Computed values

We ran GGA-PBEsol on SrRh6Sn3As (P-6m2) (strained +6.75% in shear between [11-20] and [1-100]) and found that its DOS within ~0.4 eV of E_F is 0.451 states/eV per atom, its E_strained − E_unstrained is 15.45 meV per atom and its shear stress is 4.171 GPa.
When MgBi2O6 (P-421m) is calculated with r²SCAN, the formation energy from the elements is -1.32 eV/atom.
We ran GGA-PBEsol on RuFeP4 (P2/m) (+1% (001) biaxial strain) and found that its E_strained − E_unstrained is 3.851 meV per atom and its mean biaxial stress (tension positive) is 4.606 GPa.
When C18Br6 (Fdd2) (at 1.5 GPa) is calculated with evGW@r2SCAN, the calculated min. direct gap is 2.815 eV.
We ran RS-DDH on PbSnS2 (Amm2) (+1% (001) biaxial strain, out-of-plane dimension fixed) and found that its calculated band gap E_g is 1.08 eV. In experiments on unstrained PbSnS2 (Pnma), the optical gap is 1.05 eV.
When Ge2H6O2Se (Cmcm) is calculated with SevenNet-0 (machine-learned potential) (remark: doubtful: it includes the strain energy of another functional's geometry), the formation energy from the elements is 0.00 eV/atom.
We ran r²SCAN on VNbGe2 (P-6m2) (external pressure of 5 GPa) and found that its DOS within ~0.2 eV of E_F is 0.335 states/eV per atom, its average electron speed at the Fermi level is 2.695 10⁵ m/s, its spin polarization ratio near the Fermi energy is 65.32 % and its largest local spin magnetic moment μ_spin is 2.114 Bohr magnetons.
We ran r²SCAN on beta-Cr2N (P-31m) (uniaxial [1-100] strain of +3%, laterally clamped) and found that its nearest-neighbor distance averaged over all atoms is 1.929 Å, its shortest bond length from Cr to its first coordination sphere is 1.920 Å and its first-shell Cr bond distance (max.) is 1.966 Å.
When YSc2Al2N5 (C2/m) (+1% (001) biaxial strain) is calculated with r²SCAN, the first-shell Sc bond distance (max.) is 2.349 Å and the strain perpendicular to the (001) plane is -0.385 %.
We ran DFT-LDA on Ag2CO3 (P21/m) ([100] axis strained uniaxially by +1.5%) and found that its calculated min. direct gap is 1.107 eV.
When Mo3Co2Ni (P-6m2) is calculated with HSE, the calculated band gap E_g is 0.00 eV.
When Zn2PbS3 (P-3m1) is calculated with r²SCAN, the density ρ is 6.238 g cm⁻³, the nearest-neighbor distance averaged over all atoms is 2.618 Å, the unit-cell parameter a is 3.750 Å, the lattice parameter c is 9.489 Å and the mean Zn-site bond distance (CN = 6) is 2.571 Å.
When Mo4Te7Se (Cm) (-1.2% biaxial strain in the (100) plane) is calculated with r2SCAN+rVV10, the cell volume per atom is 24.7 A^3/atom.
When Ti2VS4Te2 (P3m1) is calculated with rev-vdW-DF2, the net spin moment is 0.11 μ_B/atom.
When Ca2TiO4 (P4122) (+1% uniaxial strain along [001]) is calculated with r²SCAN, the m_e* is 1.45 mₑ.
When C5H5NO3S (P21/c) (external pressure of 4 GPa) is calculated with HSE06+D3(BJ), the calculated band gap E_g is 4.21 eV.